[optPBE-vdW] La3Pt2In3 [P-62m], (10-10) surface, 6.7 Å film: computed band gap = 0.0 eV
[r2SCAN] BaIr2PdGa4 [R-3m], neutral gallium-site vacancy (V_{Ga}) (13-fold site), 32-atom simulation cell: density of states within about 0.4 eV of the Fermi level = 0.431 states/eV per atom
[PET-OMat-S+D3(BJ) (machine-learned potential)] CuHg2GaSe4 [I-42m], neutral Cu vacancy, 32-atom cell, from the pure elements: formation energy = 0.3 eV
[r2SCAN] Sr2Zn6Ga3 [P-62m], (10-10) surface, 13.3 Å film: density of states within about 0.2 eV of the Fermi level = 0.397 states/eV per atom
[LDA] Zr2Sn2S7Se [Pm], neutral S vacancy (site 5 of 5), 24-atom cell: computed widest gap near the Fermi level = 0.557 eV, computed gap between filled and empty levels = 0.557 eV
[r2SCAN] Fe5Sn7 [I4mm], aluminum substituting for tin (Al_{Sn}) (site 1 of 3), 1 in every 21 substituted: density of states within about 0.4 eV of the Fermi level = 0.516 states/eV per atom, spin polarisation near the Fermi level = -17.32 %, net spin moment of the cell = 35.92 μB, largest spin moment on one atom = 2.677 μB
[PBEsol] La2Pd2Ge [P4/mbm]: volume = 23 Å³/atom
[SevenNet-0 (machine-learned potential)] HfTiPd [Pnma]: formation energy = -0.5 eV/atom